Calculated properties

r2SCAN+rVV10 run on fluorinated bixbyite Y2O3(111), with 3.1 bridging F per nm², after adsorbing 1.0 HF per nm², 1.94 nm² cell (remark: from a provisional projection) finished: average O-Y back-bond ICOHP before surface modification (bonds that stay intact, surface O that receives 1 added H) = -4.39 eV, avg. ICOHP (O–Y back bonds, intact), after modification, surface O bound to 1 added H = -2.55 eV
RPBE//rev-vdW-DF2 run on Ni(CO)3 adsorbed on Al-terminated NiAl(100) (remark: the same calculation in rev-vdW-DF2 missed its lab check; some starts fell apart, so it may be short-lived) finished: formation energy ΔE_f with respect to solid nickel and gaseous CH₄, H₂O and H₂ = 4.96 eV
rev-vdW-DF2 run on parallel bilayer of CdI2-type ZnBr2 on GaSe sliding from AbbA BcA to AbbA CaB stacking, sites labeled bottom to top, uppercase for anions and lowercase for cations, strained to the same lattice parameter (remark: not checked against measurements) finished: unit-cell parameter = 3.768 Å, change in electrostatic potential difference across the slab (vacuum above minus vacuum below) = 31.5 mV, 2D ferroelectric polarization (half the magnitude of the out-of-plane dipole change per area on switching) = 0.140 pC/m
rev-vdW-DF2 run on In₂S₃ bilayer of the α-In₂Se₃ type, fourfold side down over fourfold side up, going from AcBbA BcCaB to AcBbA CaAbC stacking by sliding, in-plane lattice strained +4% along both axes, site letters run upward, cations lowercase and anions uppercase (remark: not checked against measurements; this method probably binds layers somewhat too strongly; a change to the β form may be easier than sliding) finished: interlayer sliding barrier = 27.98 meV per unit cell, area-normalized sliding barrier = 1.974 meV/Å²
HSE06 on r2SCAN geometries run on wurtzite CdSe (P63mc) with I on 6.25% of the Se sites (1.1×10²¹ cm⁻³), periodic array of neutral dopants, at the undoped r2SCAN+rVV10 lattice, no spin-orbit coupling (remark: not checked against measurements) finished: ΔE_VBM (doped minus undoped, host cores aligned) = -0.048 eV, spectral weight P_Km(k) of the valence band edge state = 90 %, atom-projected weight of I at the valence band edge E_V = 1.0 %, CBM energy of the doped crystal relative to the pristine CBM, after alignment at the host cores = -0.142 eV, remaining spectral weight at the bottom of the conduction band = 98 %, I character of the CBM = 1.6 %
HSE06 + transition-state theory with r2SCAN prefactors run on H interstitial in amorphous In-Hf-O (In:Hf = 5:1), 155-atom supercell, sample 4 (remark: a learned potential made the glass; the activation energy is too high, to judge by measurements on In-Ga-Zn oxides) finished: log D (base 10, D in cm²/s) for the +1 charge state at 100 °C = -18.4, log D (base 10, D in cm²/s) for the +1 charge state at 200 °C = -14.8, log D (base 10, D in cm²/s) for the +1 charge state at 300 °C = -12.4, log D (base 10, D in cm²/s) for the +1 charge state at 400 °C = -10.7
HSE06 ΔSCF on r2SCAN+rVV10 geometries run on clean anatase TiO₂(101), F atom (in ClF2; bonded to Cl; F-Cl 1.64 Å) of reacted ClF3 (split into ClF2 (on O) and F (on Ti)), at a coverage of 0.86/nm² (remark: its lab check passed, but had no case like this; other products may be lower; less sure, as electrons probably drifted into a level that the hole pulls down) finished: F 1s binding energy (referenced to the vacuum level of the adsorbate-free surface, calibrated to one measured line) = 692.34 eV
r2SCAN+rVV10 on rev-vdW-DF2 geometries run on (111) face of bare aluminum, ordered monolayer of the thiol C12H10S (R-SH → RS* + ½ H2, R = biphenyl-4-yl), molecules packed at 4.84 per nm², 2 to a cell (remark: not checked against measurements; a thicker slab binds a little more weakly) finished: monolayer formation energy per molecule from the uncoated substrate and the vapor (negative values favorable) = -1.68 eV
r2SCAN on r2SCAN+rVV10 geometries run on 2H-phase MoTe₂ (P63/mmc) with 1% As-for-Te substitution (dopant concentration 2.6×10²⁰ cm⁻³), bulk layered host at its undoped r2SCAN+rVV10 lattice constants, regularly spaced neutral dopants, without spin-orbit effects (remark: not checked against measurements) finished: energy of the K conduction valley above the CBM, undoped host = 0.138 eV, doping-induced change in the K conduction-valley energy relative to the CBM = -0.012 eV, energy separation of the K valence valley below the VBM in the pristine host = 0.071 eV, Δ depth of the K valence valley below the valence band edge, doped vs. undoped = 0.042 eV
ωB97X-D3(BJ) run on gaseous As(NEtMe)2(OH)⁺, doublet, cation of: bis(ethylmethylamino)(hydroxy)arsine finished: center-to-ligand d_min(As–N) = 1.770 Å, longest centre–ligand distance r_max(As–N) = 1.999 Å, distance between As and O = 1.764 Å, angle N-As-N = 95 degrees, smallest N–As–O valence angle = 90 degrees, widest angle at arsenic between As–N and As–O bonds = 100 degrees
r2SCAN run on one excess Co atom in organosilicate low-k dielectric (SiCOH) with 1/4 of bridges as CH₂, defect charge -1, E_F at mid-gap, mean over cells (lowest-energy site in each) (remark: not checked against measurements; the glass is a bond-switching model) finished: insertion energy relative to bulk Co = 4.18 eV, solution energy relative to a free Co atom = -0.44 eV
rev-vdW-DF2//r2SCAN+rVV10 run on hydroxylated α-Al₂O₃(0001) surface bearing 15.3 bridging OH per nm², reaction O-AlMe(OiPr)* + O → O-Al(OiPr)(CH2)* + OH (hydrogen abstraction by a radical; following O-H* + AlMe2(OiPr) → O-AlMe(OiPr)* + CH4; the grafted Al is bonded to one O and one OH of the surface), simulation box cross-sectional area: 1.37 nm2 (remark: not checked against measurements) finished: ΔE from infinitely separated reactants to infinitely separated products = -0.23 eV
r2SCAN+rVV10 run on 6L WS₂ with layer sequence AbA–BcB–AbA–CaC–BcB–CaC (bottom to top), stacking listed bottom to top, anions in uppercase (remark: not checked against measurements) finished: share of the CBM partial charge density in layer 5 from the bottom = 41 %, share of the CBM partial charge density in layer 6 from the bottom = 13 %
rev-vdW-DF2 run on (111) face of bare nickel, ordered monolayer of the carboxylic acid C7HF5O2 (R-COOH → RCOO* + ½ H2, R = pentafluorophenyl), molecules packed at 3.85 per nm², 2 to a cell finished: ⟨N_bonds⟩ (molecule–surface) = 2 per molecule, average O–Ni bond length (molecule–surface) = 1.93 Å
ωB97M-V/SMD//B3LYP-D4 run on Si–Si oxidation reaction between the HO₂⁻ anion and the Si(OH)₃–SiH(SiH₃)₂ molecular cluster model of silicon in water, 3 additional explicit water molecules, 1 M etchant, stepwise oxidation (remark: this method missed its lab check) finished: Gibbs free energy of the reactant complex relative to the separated reactants at 25 °C = -19.1 kJ mol⁻¹, ΔG‡(TS1) vs. separated reactants (Si–O formation, 25 °C) = 15.7 kJ mol⁻¹, ΔG(INT) vs. separated reactants (adduct, 25 °C) = -4.1 kJ mol⁻¹, Gibbs energy at 25 °C of the second activated complex (formation of Si–O, scission of Si–Si and O–O, transfer of hydrogen) taking the separated reactants as zero = 16.3 kJ mol⁻¹, Gibbs energy ΔG of the post-reactive complex relative to the reactants at infinite separation (25 °C) = -539.0 kJ mol⁻¹
r2SCAN with half a core hole run on a-In–Ga–Zn–O with cation ratio In:Ga:Zn = 2:3:1, O atom (neighbours Ga at 1.90 Å (which has 5 O), In at 2.16 Å (5 O), In at 2.17 Å (6 O); 3.92 Å from the defect) at an O vacancy (charge 0; the missing O was bonded to 1 In and 2 Ga; nearest metals Ga at 1.4 Å, Ga at 1.7 Å, In at 2.3 Å, Ga at 3.5 Å and Zn at 3.6 Å), broadening = 1 eV, energy calibrated to expt. ZnO peak (remark: not checked against measurements; a learned potential made the glass) finished: oxygen K-edge photoabsorption cross section at peak 1 of 3 = 1.25 Mb, O K-edge absorption cross section at the 2nd of 3 peaks = 0.88 Mb, σ_peak (O K-edge XAS, peak 3 of 3) = 0.66 Mb
rev-vdW-DF2 run on dissociation of adsorbed BH₃ into adsorbed BH₂ and H on Br-precovered Mo(321) (7.2 Br atoms per nm²), slab area 1.11 × 10⁻¹⁴ cm² per cell (remark: not checked against measurements) finished: energy change of the surface reaction, each species adsorbed on its own = -0.49 eV
BEEF-vdW on rescaled rev-vdW-DF2 geometries run on N* on Si/Ti-terminated Ti₅Si₃(0001), 2.1 × 10¹⁴ N atoms/cm², lowest-energy position (remark: the same calculation in rev-vdW-DF2 missed its lab check on pure metals) finished: energy change on dissociating gaseous NH₃ into one N adatom and 3/2 H₂(g) (negative if energy is released) = -1.51 eV
harmonic transition-state theory on r2SCAN+rVV10//rev-vdW-DF2 run on reaction CpH* → (Cp)* + H* on Ni-terminated δ-Ni2Si(100) (axes b < a < c) precovered with 15.3 Si per nm², slab area 1.05 × 10⁻¹⁴ cm² per cell (remark: the same calculation in rev-vdW-DF2 missed its lab check on clean surfaces' barriers) finished: log10 of the forward rate constant in s⁻¹ at 200 °C = 1.5, log10 of the forward rate constant in s⁻¹ at 300 °C = 3.7, log10 of the forward rate constant in s⁻¹ at 400 °C = 5.3, log10 of the reactive uptake coefficient per gas-surface collision at T = 300 °C = -1.7
HSE06 run on Ga dangling bond (backed by two As and one O) with added OH near the interface of Al2O3 on cation-terminated In0.5Ga0.5As(001), depth 0.3 Å in In₀.₅Ga₀.₅As from interface 2, between its lower cation-terminated (001) face and Al₂O₃ (remark: one site in one model; the passivant also bonds to other atoms) finished: net spin polarization N↑ − N↓ in charge state 0 = 0.00 μB
HSE06 on r2SCAN geometries run on a-In-Ga-O (cation ratio In:Ga = 1:5), O atom (bonded to 3 Ga; 2.97 Å from the defect) at an O vacancy holding one H (charge -1; as H on metal; the missing O was bonded to 3 Ga; nearest metals Ga at 1.6 Å, Ga at 1.8 Å, Ga at 2.5 Å, Ga at 3.4 Å and Ga at 3.6 Å) (remark: such values missed their lab check; a learned potential made the glass; metals trap two of the electrons, and in HSE06 such forms are almost never as stable as charge +1) finished: oxygen-17 quadrupolar coupling C_Q = 5.18 MHz
LAK on r2SCAN geometries run on amorphous In-Ga-Zn oxide (In:Ga:Zn = 2:1:2), O atom (bonded to 1 In and 3 Zn; 3.29 Å from the defect) at an O vacancy holding one H (charge +1; as H on metal; the missing O was bonded to 1 In, 1 Ga and 1 Zn; nearest metals Ga at 1.9 Å, Zn at 2.2 Å, Zn at 2.7 Å, In at 3.0 Å and Ga at 3.7 Å) (remark: such values missed their lab check; a learned potential made the glass) finished: oxygen-17 quadrupolar coupling C_Q = -2.71 MHz
binary-encounter-Bethe (BEB) theory on G0W0 levels//ωB97X-D3(BJ) run on gaseous CH2SiMe3, name: trimethylsilylmethyl radical (remark: not checked against measurements) finished: electron-impact ionization rate constant (Maxwellian EEDF, T_e = 2 eV) = 3.6e-16 m³/s, electron-impact ionization rate constant (Maxwellian EEDF, T_e = 3 eV) = 3.1e-15 m³/s, electron-impact ionization rate constant (Maxwellian EEDF, T_e = 5 eV) = 2.1e-14 m³/s, electron-impact ionization rate constant (Maxwellian EEDF, T_e = 10 eV) = 1.1e-13 m³/s
r2SCAN run on romarchite (SnO), vacancy–hydrogen defect pair (V(O)–Hᵢ), q = +1, Cs (near-D2d) symmetry (remark: the H fills the vacancy) finished: average H–Sn bond length (3 bonds of the defect H, 72-site supercell, single k-point) = 2.322 Å, total spin moment m_spin = 0 μB